Computed values

compound & system & functional & result \\
\hline
(Sc, H)-codoped Pbcn Hf$_{0.5}$Zr$_{0.5}$O$_2$ with 6.25% of the cations replaced by Sc and 3.12% of the anions by H & no applied stress, one SQS realization with cell contents Hf$_{15}$Zr$_{15}$Sc$_2$O$_{62}$H$_2$ & r²SCAN+rVV10 & Sc effective coordination number 5.9; mean interatomic distance from Sc to its bonded neighbors 2.098 angstrom; Hf effective coordination number 5.8; mean interatomic distance from Hf to its bonded neighbors 2.078 angstrom; Zr effective coordination number 5.8; mean interatomic distance from Zr to its bonded neighbors 2.093 angstrom \\
Hf$_{0.25}$Zr$_{0.75}$O$_2$:Sc (Pca2₁, 12.5% cation-site substitution, 3.12% of O sites vacant for charge balance) & no applied stress, one SQS realization with cell contents Zr$_{21}$Hf$_7$Sc$_4$O$_{62}$ & r²SCAN+rVV10 & Sc effective coordination number 6.2; mean interatomic distance from Sc to its bonded neighbors 2.135 angstrom; Zr effective coordination number 6.6; mean interatomic distance from Zr to its bonded neighbors 2.139 angstrom; Hf effective coordination number 6.5; mean interatomic distance from Hf to its bonded neighbors 2.124 angstrom \\